Simulation summary

| Compound | Symmetry | Functional | Remark | Magnetic moment per atom [μ_B/atom] |
|---|---|---|---|---|
| TlRh5S8 | C2/m | r2SCAN | - | 0.00 |
| Rh3B | P6322 | r2SCAN | - | 0.00 |
| Rb4RuH6 | Im-3m | r2SCAN+rVV10 | - | 0.00 |
| KFeF4 | Cmcm | HSE06 | - | 0.00 |
| Mn2SCl2 | P-3m1 | r2SCAN+rVV10 | - | 0.00 |
| Ti5Al2B4 | Immm | r2SCAN | - | 0.00 |
| YCoH4 | Cmcm | PBEsol | - | 0.00 |
| beta-MoSi2 | P6222 | r2SCAN | - | 0.00 |
| La2Cd9Bi8 | Pm | r2SCAN | - | 0.00 |
| La4Rh3 | I-43d | r2SCAN | - | 0.00 |
| Ba2LaTaO6 | C2/m | r2SCAN | - | 0.00 |
| PbGeF6 | Fm-3m | r2SCAN | - | 0.00 |
| LuZrH3 | R-3m | r2SCAN | - | 0.00 |
| BaCoO2 | P21/c | r2SCAN+U | - | 0.00 |
| Cs2MnCl4F2 | I4/mmm | r2SCAN+U+rVV10 | - | 0.00 |
| AgBPO2F5 | P1 | r2SCAN | - | 0.00 |
| BaSrFe2O5 | C2 | r2SCAN+rVV10 | - | 0.00 |
| Sr2TiRuO6 | P4/mbm | r2SCAN | the magnetic order is undecided | 0.20 |
| LiSc2Be3Si3 | P63/mcm | r2SCAN | - | 0.00 |
| EuRuGa2 | Cmcm | r2SCAN | - | 1.72 |
| PdBi2 | Pnnm | r2SCAN | - | 0.00 |
| BaCo2Se4 | I4/m | r2SCAN | - | 0.00 |
| BaAcScHfO6 | R3 | r2SCAN | - | 0.00 |
| Tl2SbAsO6 | P-31c | r2SCAN+rVV10 | - | 0.00 |
| ZrNi3 | Pm-3m | PBE | - | 0.00 |
| CaTa2O6 | Aea2 | r2SCAN | - | 0.00 |
| V3O2F4 | C2 | r2SCAN+rVV10 | - | 0.78 |
| HfAuGa | F-43m | r2SCANh | - | 0.00 |
| Ra2BiO3I | P21 | r2SCAN+rVV10 | - | 0.00 |
| Cs2WO4 | Fddd | r2SCAN+rVV10 | - | 0.00 |
| KFe7O11 | R-3m | r2SCAN+U | - | 0.53 |
| MnVO3 | Cmcm | r2SCAN+U | - | 1.20 |